Simulation summary

* monoclinic hafnium(IV) oxide (P21/c, #14), hafnium-site lanthanum complexed with hafnium-site lutetium, charge -1, spin 1/2, about C1 symmetry, nucleus: Hf with 7 O at 2.04 to 2.22 Å, 3.03 Å from the atom with the most spin: r²SCAN on HSE06 geometries (remark: this charge is never the stable one) net spin within the atom's Voronoi cell -0.005 electrons
* Mo substituting for Si at the coincidence interface of Si-terminated CoSi2(111) with Ru(0001), one solute atom per 0.86 nm², matched at 7:13 surface cells, rotated by 5.2°, Ru strained by 2% and 2%: r2SCAN meta-GGA (remark: this method missed its lab check; an idealized interface, with no sites tried inside the Ru; the conductor would break within itself first) solute-induced change in the work of separation per solute atom in the Rice-Wang model, solute on the Ru side after fracture (negative = embrittling) 2.29 eV, change in the Griffith work of interfacial separation due to the solute (solute on the Ru fracture surface) 0.43 J m-2